Simulation summary

Crystal  Space group  Case  Method  Remark  Result
Ga2B4As3Bi3  P3m1  -  hybrid DFT (HSE06)  doubtful: it includes the strain energy of another functional's geometry  ΔHf 0.30 eV atom⁻¹
Ba2Rh2Si5Ge  Amm2  -  DFT (PBEsol)  -  ΔHf -0.63 eV atom⁻¹
Cd8S6SeTe  R3m  +2% uniaxial strain along [0001]  DFT (r2SCAN)  -  mean transverse normal strain -0.604 %
RbCsMgBrCl3  I4mm  +2% biaxial strain in the (001) plane  PBEsol+D3(BJ)+SOC  -  lowest optical-branch frequency at the BZ center (negative for an imaginary mode) 47.40 cm^-1
CdZn4Te5  R3m  -  DFT (PBEsol)  doubtful  static εr 11.5
Hg2OS  Cm  -  DFT (LDA)  doubtful: it includes the strain energy of another functional's geometry  ΔHf -0.31 eV atom⁻¹
HfTiP  P-62m  -  hybrid DFT (HSE06)  -  electronic DOS in a window of about ±0.2 eV centered on the Fermi energy 0.510 states/eV per atom
CsScTe2  P6_3/mmc  -  HSEsol  -  bulk modulus B 34 GPa
orthorhombic CuGeO3  -  +1% biaxial strain in the (001) plane  HSE06+D3(BJ)  not the ground state  highest spin magnetic moment among all atomic sites 0.777 Bohr magnetons; ΔE vs. the undeformed cell 1.357 meV atom⁻¹; average in-plane normal stress (+ tensile, − compressive) 1.842 GPa
BSi2P  I-42d  -  DFT (r2SCAN)  -  lowest optical-branch frequency at the BZ center (negative for an imaginary mode) 218.4 cm^-1; lattice thermal conductivity at room temperature, averaged over x, y and z 162.5 W m-1 K-1; κL perpendicular to c at room temperature 161.0 W m-1 K-1; c-axis component of the lattice thermal conductivity tensor at room temperature 165.5 W m-1 K-1; mean phonon thermal conductivity κph at room temperature, excluding phonon-isotope scattering 173.2 W m-1 K-1
Co6Zn3SiGe2  Cmmm  -  MS2  -  electronic DOS in a window of about ±0.4 eV centered on the Fermi energy 0.567 states/eV per atom
V2C  R-3m  on the lattice of Mo2C  r²SCAN+rVV10  -  electronic DOS in a window of about ±0.2 eV centered on the Fermi energy 0.993 states/eV per atom; Fermi velocity averaged over the Fermi surface 1.908 10⁵ m/s
LaPdPb2Si  I4mm  -  DFT (LDA)  -  electronic DOS in a window of about ±0.2 eV centered on the Fermi energy 0.278 states/eV per atom
Ru3Cu2Ag  P3m1  -  DFT (r2SCAN)  -  ΔHf 0.27 eV atom⁻¹
NaLi4NBr2  R-3m  -  vdW-DF-C09  doubtful: it includes the strain energy of another functional's geometry  ΔHf -1.19 eV atom⁻¹
WMo4  C2/m  -  HSE03  -  electronic DOS in a window of about ±0.2 eV centered on the Fermi energy 0.457 states/eV per atom